{"compound": "MoTi3N4", "space_group": "Pmmm", "method": "HISS", "electronic density of states near the Fermi level (within about 0.2 eV) [states/eV per atom]": 0.368}
{"compound": "Pd5Ag", "space_group": "P4/mmm", "method": "r2SCAN", "electronic density of states near the Fermi level (within about 0.2 eV) [states/eV per atom]": 1.545, "ħω_p (directional average) [eV]": 5.604, "unscreened plasma energy in the basal plane [eV]": 5.913, "c-axis Drude plasma frequency [eV]": 4.926, "(ρλ)_avg over directions [10⁻¹⁶ Ω m²]": 7.910, "ρλ perpendicular to the c-axis [10⁻¹⁶ Ω m²]": 6.537}
{"compound": "Nd2PtCu", "space_group": "Amm2", "method": "r2SCAN", "electronic density of states near the Fermi level (within about 0.2 eV) [states/eV per atom]": 1.856, "mean Fermi speed [10⁵ m/s]": 1.574, "spin polarization ratio near the Fermi energy [%]": 62.24, "largest local magnetic moment (spin contribution) [μ_B]": 3.007}
{"compound": "Au4CuAl", "space_group": "Cmmm", "method": "LDA", "electronic density of states near the Fermi level (within about 0.2 eV) [states/eV per atom]": 0.314}